DFT results

formula  symmetry  case  functional  remark  result
surface-fluorinated β-Ga₂O₃(010), 11.6 F nm⁻²  -  ligand transfer F* + AlH(CH3)2 → H* + AlF(CH3)2, which hands H to a top Ga atom (originally bonded to 3 F and 2 O), cell area 1.37 nm²  RPBE//r²SCAN+rVV10  not checked against measurements; the surface is metastable, as it has a lower form  adsorption energy before reaction (negative if bound) -1.55 eV; net reaction energy including product desorption, relative to the separated reactants -1.62 eV; E(adsorbed products) − E(separated reactants) -1.07 eV; product desorption energy -0.55 eV
InGaZnO4  P2/m  vacancy of In, Ga and Zn ordered in rows, charge 0, spin 1/2, on the In site with 6 O at a mean 2.19 Å, about C1 symmetry, nucleus: In with 6 O at 2.08 to 2.41 Å, 2.41 Å from the atom with the most spin  PBEsol on HSE06 geometries  the state is in doubt  ¹¹⁵In nuclear quadrupole coupling constant 210 MHz; site spin magnetisation (Voronoi-cell integration) -0.001 electrons
AlN  -  Pd diffusing interstitially, path: the lowest for long-range travel within one plane, charge 0  r2SCAN meta-GGA  not checked against measurements  Em(ΔV/V0 = -1.5%, hydrostatic strain) 1.180 eV; Em(ΔV/V0 = +1.5%, hydrostatic strain) 1.055 eV; migration energy at -2% biaxial strain in the (001) plane 1.108 eV; migration energy at +2% biaxial strain in the (001) plane 1.055 eV; diffusion barrier for the most favourable orientation under uniaxial [100] loading, strain -1% 1.136 eV; diffusion barrier for the most favourable orientation under uniaxial [100] loading, strain +1% 1.119 eV
CH₂F₂ on Ir(111) with one fcc-hollow O per four surface Ir atoms in a (2×2) arrangement  -  non-dissociative adsorption, θ = 0.98 nm⁻²  r²SCAN+rVV10  not checked against measurements  E_ads (negative for stable adsorption) -0.40 eV
bare Co(0001)  -  Si atom (in C6H18N3Si; bonded to 3 N, and to 3 Co of the surface) of reacted SiH(NMe2)3 (split into C6H18N3Si (on Co) and H (on Co)), coverage 1.19 per nm²  RPBE ΔSCF on r²SCAN+rVV10 geometries  its lab check passed, but had no case like this; other products may be lower  Si 2p3/2 XPS peak position on a Fermi-referenced binding-energy scale calibrated with one measured line 100.65 eV
SiH2(NEt2)2 adsorbed on bare Si0.5Ge0.5(100), with buckled dimers (p(2×2))  -  non-dissociative adsorption, θ = 0.41 nm⁻²  r²SCAN+rVV10  this method missed its lab check; one random arrangement of the alloy  E_ads (negative for stable adsorption) -1.82 eV
ZrO₂:Y (Pca2₁, Y on 12.5% of cation sites, 3.12% of O sites vacant for charge balance), dopants filling adjacent (010) cation planes in turn  -  fully relaxed Zr₂₈Y₄O₆₂ supercell  r²SCAN+rVV10  the polar phase is strongly distorted  ECN of Y 6.9; mean bond distance of Y to its bonded neighbours 2.288 Å; ECN of Zr 6.5; mean bond distance of Zr to its bonded neighbours 2.141 Å; ECN of O 3.4; mean bond distance of O to its bonded neighbours 2.154 Å
gaseous tris(dimethylamido)(methyl)tin (SnMe(NMe2)3)  -  Sn atom (bonded to 3 N and C), isolated molecule  HSE06 ΔSCF on r²SCAN+rVV10 geometries  -  core-level Sn 3d5/2 binding-energy shift (relative to Sn bonded to 4 C in gaseous SnMe4) 0.27 eV
formation of cyclo[C(CHCH)CHCHCHCH]* and H* from cyclo[C(CHCH₂)CHCHCHCH]* on the Ru(0001) facet  -  -  rev-vdW-DF2  not checked against measurements  energy change of the surface reaction, each species adsorbed on its own -0.18 eV
dissociative electron attachment to gas-phase BH(AsH₃) producing BH⁻ and AsH₃  -  -  CCSD(T)//ωB97X-D3(BJ)  not checked against measurements; a ground state's spin is unsure; a species has a lower, rearranged form; the neutral has a lower form  0 K thermochemical threshold energy 0.08 eV
gas-phase dissociation HfF4(NHMe2)⁺ (in loosely held pieces) → HfF3(NHMe2) + F⁺  -  -  ωB97M-V//ωB97X-D3(BJ)  not checked against measurements  dissociation energy at 0 K 15.47 eV
one Cl-for-Si substitution 5.6 Å deep in ZrSi₂(021) with Si termination  -  axes c < a < b  rev-vdW-DF2  this method missed its lab check on pure metals  formation energy of substitutional Cl on the Si site relative to HCl(g) − 1/2 H₂(g) and Si(s) 1.91 eV